[PBEsol on HSE06 geometries] monoclinic zirconium(IV) oxide (P2_1/c), Cr replacing Zr, charge 0, spin 1, about C1 symmetry, nucleus: Zr with 7 O at 2.04 to 2.28 Å, 3.1 Å from the atom with the most spin (remark: not checked against measurements): ⁹¹Zr quadrupole coupling constant CQ = -25.4 MHz
[PBEsol on HSE06 geometries] ordered Hf0.5Zr0.5O2 (Pc), pair made of Sr replacing Hf and C replacing O, polar orthorhombic phase, Hf and Zr in alternate (001) planes, charge +1, spin 1/2, on the O site with 2 Hf and 2 Zr at a mean 2.19 Å, about C1 symmetry, nucleus: Zr with 6 O at 2.03 to 2.31 Å and 1 C at 2.28 Å, 2.28 Å from the atom with the most spin (remark: this charge is never the stable one): ⁹¹Zr quadrupole coupling constant CQ = 62.7 MHz, ∫(ρ↑ − ρ↓) dV over the atom's Voronoi cell = 0.097 electrons